Calculated properties

Formula, Symmetry, System, Theory, Computed band gap [eV]
LaIn3As2, P-3m1, -, DFT-HSE06, 0.00
InCo8Zr3, P3m1, NSP calculation, DFT-HSE06, 0.00
NbOBr2, C2/m, -, HSE06+D3, 1.64
Ni2Au3CuSn6, P-31c, -, DFT-PBEsol, 0.00
GaAl3P2Sb2, Amm2, -2% uniaxial strain along [001], DFT-HSE06, 1.13
Br3F, Cmc21, -, HSE06+D3, 3.02
C14H4S12, P-1, -1% biaxial strain in the (001) plane, DD-r2SCANH, 2.65
Bi2CuLiO2S2, P-4m2, -, HSE06+D3(BJ), 1.67
HgCu2SiS4, I-42m, under an applied pressure of 8 GPa, DFT-PBEsol, 0.71
NiN4H6O4, C2/m, -, revPBE0, 4.81
Ca2Si3O8, C2/m, "(001) biaxial strain, ε = +0.5%", PBEsol+D3(BJ), 4.38
C6H5NO3, P21/m, under an applied pressure of 1 GPa, CAM-B3LYP, 6.72
Au4Si, P4/nmm, -, DFT-PBEsol, 0.00
DyRbO2, R-3m, -, DFT-HSE06, 0.00
UBa2Na2O2S4, P-1, -, DFT-PBEsol, 1.30
V3Se2Te4, P3m1, on the lattice of Mo3Se2Te4, MS0, 0.00